Simulation summary

1. CsCl-type NiGa: vdW-DF-cx near-Fermi-level density of states (DOS, window half-width ≈ 0.4 eV) 0.483 states/eV per atom
2. InS [P63/mmc], sheet, 4 layers: PBEsol+D3(BJ) EA 4.83 eV
3. Ti3TaAl8 [Imm2], neutral Ti vacancy (site 2 of 3), 24-atom cell: PBEsol near-Fermi-level density of states (DOS, window half-width ≈ 0.4 eV) 0.453 states/eV per atom
4. orthorhombic CoNi3Si8 [Cmmm]: r2SCAN near-Fermi-level density of states (DOS, window half-width ≈ 0.4 eV) 0.166 states/eV per atom